Computed values

Within DFT (PBEsol), a (010)-oriented surface of monoclinic NiWO4 (P2/c) (5.6 Å slab) (remark: not the ground state) is found to have a maximum site-projected spin moment of 1.534 μ_B.
Ti3Mo2Rh (P4/mmm) was studied in DFT (PBEsol), where its DOS within ~0.4 eV of EF equals 0.984 states/eV per atom.
Within r2SCAN+rVV10, cubic HfTaFe4 (F-43m) is found to have an E_f of -0.16 eV/atom.
A germanium-on-silicon substitution in tetragonal AgCuZnSiTe4 (I-4) (1 out of 4) was studied in GW (G₀W₀@r2SCAN), where its calculated widest gap in the density of states around EF equals 0.455 eV and its calculated HOMO-LUMO gap equals 0.455 eV.
Within PBEsol+DMFT, an iron-on-tantalum substitution (site 3 of 3) in α-Ta5Si3 (doped with 10% iron) is found to have a largest persistent d-electron local moment in the paramagnet of 1.828 μ_B and a max. instantaneous d moment of 2.346 μ_B.
Within DFT-LDA, a (100)-oriented surface of CaGeO3 perovskite (Pnma) (10.6 Å slab) (remark: doubtful: it includes the strain energy of another functional's geometry) is found to have a surface energy γ of 1.47 J m⁻².
Within HSE06 hybrid DFT, the (11-20) surface of CdHg2Zn2Se5 (R3m) (4.2 Å film) is found to have a calculated energy gap of 2.51 eV.
Within HSE06 hybrid DFT, a neutral O interstitial in NaBaNb2O6 (Cmmm) (30-atom cell, from the pure elements) (remark: doubtful: it includes the strain energy of another functional's geometry) is found to have an E_form of -1.05 eV.
Within DFT (PBEsol), a zinc-on-cobalt substitution in cubic HfIrCoIn (F-43m) (1 out of 8) (remark: doubtful) is found to have a DOS within ~0.4 eV of EF of 0.463 states/eV per atom, a spin polarization near the Fermi level of 12.12 %, a M_tot per cell of 6.11 μ_B and a maximum site-projected spin moment of 1.091 μ_B.
monoclinic Ga5AlP4As2 (Cm) was studied in r2SCAN+D3(BJ)-ATM (remark: doubtful: it includes the strain energy of another functional's geometry), where its E_f equals -0.52 eV/atom.
cubic HfZrTa4 (F-43m) was studied in DFT (PBEsol), where its DOS within ~0.4 eV of EF equals 1.746 states/eV per atom.
orthorhombic InGaSb2 (Pmc21) was studied in MS0 (remark: doubtful: it includes the strain energy of another functional's geometry), where its E_f equals -0.11 eV/atom.
Within BEEF-vdW, a tin-on-manganese substitution in tetragonal MnFe2Al (I4/mmm) (1 out of 8) (remark: doubtful: it includes the strain energy of another functional's geometry) is found to have a substitution energy E_sub of 1.16 eV.
Within r2SCAN meta-GGA, rhombohedral Co3Pt3Cu (R3m) is found to have an E_f of 0.02 eV/atom.
A neutral boron-site vacancy in tetragonal HfFe2B2 (I4/mmm) (40-atom host supercell, chemical potentials taken from the elemental phases) was studied in r2SCAN meta-GGA, where its E_form equals 2.76 eV.
Within DFT (PBEsol), rhombohedral Hf2IrGa3 (R-3m) is found to have a mean atomic volume of 16.1 Å³/atom.